Rh(111) (clean surface), C atom (bonded to N and 3 C) of intact adsorbed tBuNH2, coverage 1.01 per nm² by RPBE ΔSCF on r2SCAN+rVV10 geometries (remark: not checked against measurements; the hole is probably overscreened in this small cell) → core-level C 1s binding-energy shift (relative to C bonded to N and 3 C in gaseous tBuNH2, after adding the adsorbate-free surface's work function) -0.17 eV
Cu(100) (clean surface), F atom (bonded to 2 Cu of the surface) of adsorbed atomic F, coverage 0.99 per nm² by r2SCAN ΔSCF on r2SCAN+rVV10 geometries (remark: its lab check passed, but had no case like this) → core-level F 1s binding energy (from the Fermi level, calibrated to one measured line) 682.80 eV
Ni3Al (trinickel aluminide) (Pm-3m), V_Al–N complex, N next to 5 Ni, one Ni atom moved from its own site to a site of Al by DFT (r2SCAN) (remark: not checked against measurements; run without spin, though r2SCAN would give the crystal moments) → binding energy of interstitial N to the vacancy (positive if they attract, without zero-point energy) 0.39 eV, binding energy of interstitial N to the vacancy (positive if they attract, with zero-point energy) 0.40 eV
α-alumina, nearest-neighbor Vac_O–Ge_Al pair, net spin 0 μB at charge -1 and 1 μB at charge -2 by r2SCAN + one-dimensional multiphonon theory with HSE06 coupling (remark: a lower electronic state was found; the carrier changes its orbital on the way; one vibration describes it poorly; such values missed their lab check badly, and real capture can be far faster) → direct multiphonon capture cross-section at 300 K (electron capture at charge -1) 1.3e-18 cm²
Ru (ruthenium) (P6_3/mmc), S randomly substituted for Ru, 12.0 per 100 lattice sites by DFT-PBEsol (remark: many defects may have changed form on relaxing) → typical distance from S to the nearest S 3.08 Å, typical distance from S to the nearest Ru 2.32 Å, typical distance from Ru to the nearest Ru 2.59 Å
hexagonal La2O3(0001) hydroxylated to 10.0 OH groups/nm², surface O atom (bonded to 3 La, and to Zr of the adsorbate; 0.4 Å below the adsorbate-free surface's top heavy atom) beside the adsorbed product of the step O-Zr(C5H5)(NMe2)2* + H2O → O-Zr(C5H5)(NMe2)(OH)* + HNMe2 (earlier: ZrCp(NMe2)3 binds at O-H and loses NMe2 as HNMe2), coverage 0.83 per nm² by HSE06 ΔSCF on r2SCAN+rVV10 geometries (remark: its lab check passed, but had no case like this; one of several forms of this termination; the surface is metastable, as it has a lower form; the product may have lower forms; a little less sure, as it converged slowly) → core-level O 1s binding energy (from the vacuum level of the adsorbate-free surface, calibrated to one measured line) 532.21 eV
amorphous HfO2 on an amorphous InGa3Zn2O8 substrate, O atom (bonded to 1 N at 1.21 Å and 1 In at 2.36 Å with an angle of 95°; bonded to the added N; 0.5 Å into the amorphous InGa3Zn2O8 from the interface) at an O vacancy with added N (charge +5; 0.3 Å into the amorphous InGa3Zn2O8 from the interface) in a stack by hybrid DFT (HSE06) (remark: one small model of the interface; includes a wider rearrangement of the stack; atoms move off their sites) → intrinsic-atomic-orbital (IAO) charge of O (ground state) -0.25 e
MoO2I2(ads) → MoOI2(ads) + O(ads) on Mo(110) at a C2H5 precoverage of 3.6 nm⁻², 1.12 nm² cell by harmonic transition-state theory on r2SCAN+rVV10//rev-vdW-DF2 (remark: the same calculation in rev-vdW-DF2 missed its lab check on clean surfaces' barriers; the layer rearranges into a higher form than its reference, and a lower one may exist; may be too fast, as any rise to the separated fragments isn't counted) → log10 of the forward rate constant in s⁻¹ (200 °C) 6.7, log10 of the forward rate constant in s⁻¹ (300 °C) 7.7, log10 of the forward rate constant in s⁻¹ (400 °C) 8.5, log10 of the reaction probability per collision from the gas (300 °C, if the layer doesn't block it) 0.0
NO/RuAl(110) with mixed Al/Ru termination by rev-vdW-DF2 (remark: this method missed its lab check on binding energies) → harmonic free energy of adsorption at 10 Pa (200 °C) -1.66 eV, harmonic free energy of adsorption at 10 Pa (300 °C) -1.42 eV, harmonic free energy of adsorption at 10 Pa (400 °C) -1.19 eV
non-polar orthorhombic (Pbcn) HfO2 with Al on 6.25% of the cation sites and Mo on 3.12% of the cation sites, stress-free, one quasi-random Hf29Al2MoO64 cell by r2SCAN+rVV10 (remark: not checked against measurements) → energy relative to the polar Pca21 phase 28.4 meV per formula unit
clean β-Si3N4(0001) surface, C atom (bonded to 3 H and C; 2.3 Å above the adsorbate-free surface's top heavy atom) of intact adsorbed SiH2(NEt2)2, coverage 0.67 per nm² by r2SCAN on r2SCAN+rVV10 geometries (remark: the surface is metastable, as it has a lower form; partly dissociated, with a bond stretched by over 18%; at best metastable, as a reacted form is lower) → Bader charge of C (ground state) 0.01 e, Bader charge of C (with the core hole, counting its charge) -1.11 e, adsorbate's gain of Bader electrons with the core hole (which overstates the charge transfer) 0.11
beta-Ga2O3 (C2/m), N on O's site next to Zn on Ga's site, charge +2, spin 1, on the Ga site with 4 O at a mean 1.84 Å and the O site with 3 Ga at a mean 1.91 Å, about C1 symmetry, nucleus: Zn with 3 O at 1.85 to 1.91 Å and 1 N at 2.20 Å, part of the defect, 2.2 Å from the atom with the most spin by hybrid DFT (HSE06) (remark: the ground state is unsure) → quadrupole coupling eQVzz/h of ⁶⁷Zn 53.5 MHz, field-gradient asymmetry η 0.25, net spin on the atom (in its Voronoi cell) 0.041 electrons, net s spin on the atom (in its PAW sphere) -0.002 electrons, net p spin on the atom (in its PAW sphere) 0.012 electrons, net d spin on the atom (in its PAW sphere) 0.025 electrons
5-layer stack of BN in Ab Ca Ab Ba Ac stacking, sites lettered from the bottom, anions in capitals by rev-vdW-DF2 (remark: not checked against measurements; this method probably binds layers somewhat too strongly) → interlayer binding energy (per interface) 21.28 meV/Å²
perovskite (CaTiO3)_8 containing 2 Ca-site Na and 2 Ti-site Nb, one quasi-random cell, stress-free, space group P1, pseudocubic axes a ≤ b ≤ c, single domain at 0 K and fixed strain by r2SCAN+rVV10 with PBEsol's Born charges and ε∞ (remark: this method missed its lab check; the perovskite cell's tilts and polarity may come from its cation order; the cell is polar, so this may be a frozen ferroelectric's response; its force constants are noisier than usual; r2SCAN+rVV10 overestimates undoped CaTiO3's permittivity) → polarization induced by 1 MV/cm (along a, in the softer sense) 11.94 μC/cm², energy density stored at 1 MV/cm (along a, in the softer sense) 5.18 J/cm³
tetragonal germanium dioxide, Pt_Ge center, in its lowest form at each charge by hybrid DFT (HSE06) (remark: not checked against measurements) → change in formation energy at a hydrostatic volume change of -1.5% (charge 0) 109 meV, change in formation energy at a hydrostatic volume change of +1.5% (charge 0) -101 meV, change in formation energy at -2% biaxial strain in the (001) plane (charge 0) 116 meV, change in formation energy at +2% biaxial strain in the (001) plane (charge 0) -44 meV, change in formation energy at -1% strain under uniaxial stress along [100] (charge 0) 9 meV, change in formation energy at +1% strain under uniaxial stress along [100] (charge 0) -13 meV
the reaction HfH(NH2)F* → HfH(NH2)* + F* on Hf/N-terminated HfN(100) by harmonic transition-state theory on rev-vdW-DF2 (remark: this method missed its lab check on barriers) → log10 of the forward rate constant in s⁻¹ (200 °C) 1.5, log10 of the forward rate constant in s⁻¹ (300 °C) 3.5, log10 of the forward rate constant in s⁻¹ (400 °C) 4.9, log10 of the backward rate constant in s⁻¹ (300 °C, per site at unit coverages) 5.9
monoclinic hafnium oxide, nearest-neighbor Cu_i–Sc_Hf pair, charge +2 by DFT (r2SCAN) → Bader charge of O (mean over 2 atoms 1.6 Å from the defect's centre) -1.16 e, Bader charge of O (one atom 2.0 Å from the defect's centre) -1.36 e, Bader charge of O (one atom 2.4 Å from the defect's centre) -1.35 e, Bader charge of O (one atom 2.7 Å from the defect's centre) -1.29 e, Bader charge of O (mean over 2 atoms 2.8 Å from the defect's centre) -1.18 e, Bader charge of O (one atom 3.0 Å from the defect's centre) -1.34 e
Ni2Al3 (P-3m1), vacancy-assisted cadmium migration, on Al's site, paired with a vacancy of Al by DFT (r2SCAN) (remark: in the lowest pair an atom of Ni has filled the Al vacancy and left its own site empty) → Bader charge of Cd (in the lowest state) -0.02 e, magnetic moment of Cd (in the lowest state) 0 μB, relaxation volume (in the lowest state) -2.7 Å³, shortest Cd-Ni distance (in the lowest state) 2.61 Å, shortest Cd-Al distance (in the lowest state) 2.79 Å
gas-phase formation of IrH2F4 and HF from IrHF5 and H2 by protonolysis by transition-state theory with Eckart tunneling on r2SCAN-D4//ωB97X-D3(BJ) (remark: the same calculation in ωB97M-V missed its lab check on rates; one step's saddle wasn't found in DFT; needs a change of spin, so may be far slower; a far lower saddle may exist; a path in another spin may be far faster; strong spin-orbit coupling is left out) → log10 of the rate constant in cm³ molecule⁻¹ s⁻¹ (100 °C, doublet path, high-pressure limit) -34.8, log10 of the rate constant in cm³ molecule⁻¹ s⁻¹ (200 °C, doublet path, high-pressure limit) -30.2, log10 of the rate constant in cm³ molecule⁻¹ s⁻¹ (300 °C, doublet path, high-pressure limit) -26.9, log10 of the rate constant in cm³ molecule⁻¹ s⁻¹ (400 °C, doublet path, high-pressure limit) -24.6
a-Ga-Zn-O (cation ratio Ga:Zn = 5:1), Ga atom (bonded to 4 O; to 5 O without the defect; 2.43 Å from the defect) at an O vacancy (charge +2; the missing O was bonded to 3 Ga; nearest metals Ga at 1.7 Å, Ga at 2.4 Å, Ga at 2.7 Å, Ga at 2.9 Å and Ga at 3.2 Å) by LAK on r2SCAN geometries (remark: such values missed their lab check; a learned potential made the glass) → quadrupole coupling C_Q of ⁷¹Ga 21.5 MHz
the aqueous cleavage of the Si-N bond of Si(NH2)(OH)2-N(SiH3)2 (a cluster model of silicon nitride) by HF2⁻ with NH4⁺, 3 further explicit waters, etchant at 1 mol/L, its parts already together, associative path by ωB97M-V/C-PCM//B3LYP-D4 (remark: this method missed its lab check; the change with temperature is unreliable; probably overstates the barrier, as another protonated group would leave first; ωB97M-V's Si-N barriers are far below those from measured etch rates) → log10 of the Eyring rate per bond in s⁻¹ (80 °C, 1 mol/L of preassociated etchant) 6.1
a-Ga-Zn-O (cation ratio Ga:Zn = 2:1), Zn atom (bonded to 4 O; 2.14 Å from the defect) at an O vacancy (charge 0; the missing O was bonded to 2 Ga and 1 Zn; nearest metals Ga at 1.4 Å, Ga at 1.7 Å, Zn at 2.1 Å, Ga at 3.5 Å and Ga at 3.8 Å) by DFT (r2SCAN) (remark: not checked against measurements; a learned potential made the glass; with the core hole its sign may differ) → initial-state Zn 1s binding-energy shift (relative to its element's mean in the defect-free film) 0.39 eV, initial-state Zn 1s binding-energy shift (relative to the same atom without the defect) 0.47 eV
fully H-covered Si(111) surface (one terminal H per first-layer Si), band of the rock of CH3 bonded to Si (the higher in wavenumber of 2 such; 3 modes per cell) at the reacting site after the step Si-H* + SiMe3(NMe2) → Si-SiMe3* + HNMe2, 1.2 nm² cell by r2SCAN+rVV10 (remark: the product may have lower forms) → harmonic wavenumber (intensity-weighted mean) 850 cm-1, harmonic wavenumber with D in place of H 712 cm-1
slab of Ge(111) whose top-layer atoms are each capped with one H, etch step (*Ge)3GeH + Br(g) → (*Ge)3Ge• + HBr(g) (Br• taking H), 1.25 nm² cell by HSE06-D3(BJ)//r2SCAN+rVV10 with a ωB97M-V cluster correction (remark: not checked against measurements) → desorption energy of the gaseous product 0.15 eV
V_Si near the fully strained Si0.5Ge0.5/Si(001) heterointerface, 7.5 Å into the Si from interface 1, at a site bonded to 4 Si, Fermi level at the VBM of Si0.5Ge0.5, against Si by hybrid DFT (HSE06) (remark: one site in one model; not checked against measurements) → formation energy (charge +2) 4.96 eV, formation energy (charge +1) 4.55 eV, formation energy (charge 0) 4.19 eV, formation energy (charge -1) 4.41 eV, formation energy (charge -2) 4.77 eV
rutile SnO2 (P42/mnm), Sb on Sn's site next to Zn on Sn's site, charge +1, spin 1, about C1 symmetry, nucleus: Sn with 6 O at 2.00 to 2.14 Å, 2.14 Å from the atom with the most spin by hybrid DFT (HSE06) (remark: the isotropic part lacks core polarization) → isotropic ¹¹⁹Sn hyperfine coupling a 71.6 MHz, axial ¹¹⁹Sn hyperfine coupling b (A∥ = a + 2b) 2.66 MHz
reactant complex of the gas-phase protolysis Si(CH3)2(N(CH3)2)(OH) + H2O → Si(CH3)(N(CH3)2)(OH)2 + CH4, singlet by ωB97X-D3(BJ) → entropy at 298 K and 1 bar relative to the separated reactants -141.4 J/(mol K), total Hirshfeld charge on the first reactant's atoms 0.02 e
bare Cu2O(111), surface Cu atom (bonded to O, and to Cl of the adsorbate; 0.7 Å below the adsorbate-free surface's top heavy atom) beside reacted SiHCl3 (split into Cl2HSi (on Cu and O) and Cl (on Cu)), coverage 0.81 per nm² by r2SCAN+rVV10 (remark: another termination may be more stable; the surface is metastable, as it has a lower form; includes a rearrangement of the slab; other products may be lower) → bond length Cu-O 1.85 Å, bond length Cu-Cl (to the adsorbate) 2.10 Å
shorted capacitor of wurtzite Al0.67Sc0.33N (0001) on Ti-ended TiN(111) and under W(110), 8 cation planes thick, ordered alloy with zigzag chains of the rarer cation, rock-salt TiN and bcc W strained to fit the film, abrupt single-domain model, at the bottom electrode by PBEsol with a finer k-mesh on r2SCAN+rVV10 geometries (remark: the same calculation in r2SCAN+rVV10 missed its lab check; the bottom electrode is strained by up to 5.6%; includes any change in the interface's bonding) → change in the electron barrier on polarization switching (pointing away from the electrode minus toward it) -0.99 eV
amorphous In-Ga-Zn oxide (In:Ga:Zn = 1:4:1), H atom (neighbours Zn at 1.65 Å (which has 4 O), Zn at 1.69 Å (3 O); nearest O at 2.41 and 2.65 Å) at interstitial H (charge -1; as H on metal; nearest metals Zn at 1.7 Å, Zn at 1.7 Å, Ga at 2.6 Å, Ga at 3.1 Å and In at 3.3 Å) by DFT (r2SCAN) (remark: such values missed their lab check, which had only other elements; a learned potential made the glass; usually not the lowest form at this charge; the sign means little, as η is near 1) → quadrupole coupling C_Q of ²H -0.043 MHz, field-gradient asymmetry η 0.97
the reaction Si2Cl6* → SiCl2SiCl3* + Cl* on Si-terminated IrSi(011) (axes b < a < c) precovered with 2.5 CH2CHCH2 per nm², 1.57 nm² cell by harmonic transition-state theory on RPBE//rev-vdW-DF2 (remark: the barrier may be too high, as the path starts above the reactants' lowest state; may be too fast, as any rise to the separated fragments isn't counted; the reactant is unbound in this method, so this means little) → log10 of the forward rate constant in s⁻¹ (200 °C) -7.1, log10 of the forward rate constant in s⁻¹ (300 °C) -3.7, log10 of the forward rate constant in s⁻¹ (400 °C) -1.3
prereaction complex for gas-phase formation of Rh(OOH)(PF3)2 and HCl from RhCl(PF3)2 and H2O2 by protonolysis, singlet by PW6B95-D3(BJ)//ωB97X-D3(BJ) (remark: not checked against measurements) → enthalpy at 298 K relative to the separated reactants -94.2 kJ/mol